Within PBEsol, BiSbS3 (C2) ((001) plane strained biaxially by +3%) is found to have a maximum distance from Bi to its first-shell neighbors of 2.907 angstrom and a strain component in the direction normal to (001) of -0.602 %.
Bi4AsO4Br (C2/m) (at 1 GPa) was studied in PBE, where its maximum distance from Bi to its first-shell neighbors equals 2.425 angstrom and its volumetric strain equals -2.157 %.
Within PBEsol, Li3Al2Bi2 (C2/m) ((010) plane strained biaxially by -1%) is found to have a maximum distance from Bi to its first-shell neighbors of 2.968 angstrom and a strain component in the direction normal to (010) of 0.468 %.
Within PBE, TaBiV2O10 (Pm) (at 6 GPa) is found to have a maximum distance from Bi to its first-shell neighbors of 2.292 angstrom and a volumetric strain of -4.582 %.
Bi7As3 (Cm) (-3% biaxial strain in the (010) plane) was studied in PBE, where its maximum distance from Bi to its first-shell neighbors equals 3.439 angstrom and its strain component in the direction normal to (010) equals 2.280 %.
Within PBE, BiSbAs2O10 (P-1) ((100) plane strained biaxially by +2%) is found to have a maximum distance from Bi to its first-shell neighbors of 2.201 angstrom and a strain component in the direction normal to (100) of -0.961 %.
MnBiS2Cl (C2/m) ((001) plane strained biaxially by +3%) was studied in PBEsol, where its maximum distance from Bi to its first-shell neighbors equals 2.973 angstrom and its strain component in the direction normal to (001) equals -2.182 %.
Within PBE, MgBi2SnO6 (Cm) (at 2.5 GPa) is found to have a maximum distance from Bi to its first-shell neighbors of 2.578 angstrom and a volumetric strain of -3.188 %.
Within PBE, Ba2BiTaO6 (Pmm2) (+2% uniaxial deformation along [001]) is found to have a maximum distance from Bi to its first-shell neighbors of 2.457 angstrom and a mean transverse normal strain of -0.675 %.
Bi2Sb2STe5 (Pm) (+1.5% uniaxial deformation along [100]) was studied in PBE+D3(BJ), where its maximum distance from Bi to its first-shell neighbors equals 3.256 angstrom and its mean transverse normal strain equals -0.516 %.
BiPF10 (P-1) ((010) plane strained biaxially by +3%) was studied in PBE+D3(BJ), where its maximum distance from Bi to its first-shell neighbors equals 2.229 angstrom and its strain component in the direction normal to (010) equals -1.807 %.
Within PBEsol, beta-bismuth trifluoride ((001) plane strained biaxially by -1%) is found to have a maximum distance from Bi to its first-shell neighbors of 2.493 angstrom and a strain component in the direction normal to (001) of 1.478 %.
Within PBE+D3(BJ), beta-bismuth monoiodide (C2/m) ((001) plane strained biaxially by +1.5%) is found to have a maximum distance from Bi to its first-shell neighbors of 3.138 angstrom and a strain component in the direction normal to (001) of -1.000 %.
Within PBE, In2PtBi2 (C2/c) ((001) plane strained biaxially by +1.2%) is found to have a maximum distance from Bi to its first-shell neighbors of 2.953 angstrom and a strain component in the direction normal to (001) of -1.118 %.